Computed values

Compound  Symmetry  Case  Method  Remark  Result
AgNiAl3  R3m  -  EAM (force field)  without LO-TO splitting  top zone-centre optical mode 290 cm⁻¹
SnMoSe4  P2/m  on the lattice of SnMoS4  rev-vdW-DF2  -  near-Fermi-level density of states (DOS, window half-width ≈ 0.2 eV) 0.548 states/eV per atom